First-principles data

We ran harmonic transition-state theory on r²SCAN+rVV10//rev-vdW-DF2 on the reaction RhCl3* → RhCl2* + Cl* on Si-terminated MnP-type RhSi(011) (axes b < a < c) precovered with 3.8 N(CH3)2 per nm² (periodic surface cell of 1.58 square nanometres) (remark: the same calculation in rev-vdW-DF2 missed its lab check on clean surfaces' barriers; the layer rearranges into a higher form than its reference, and a lower one may exist; may be too fast, as any rise to the separated fragments isn't counted) and found that its log10 of the reactive sticking coefficient at 300 °C, neglecting site blocking by the layer is 0.0.